Computed values

Compound	Space group	Theory	Remark	Energy of mixing from BaLa2O4 and BaLa2S4 in the Fd-3m structure [meV/atom]
La₄Ba₂S₅O₃	#8	MACE-MPA-0+D3(BJ) (machine-learned potential)	doubtful: the cell and its end members may not have kept one structure	18.15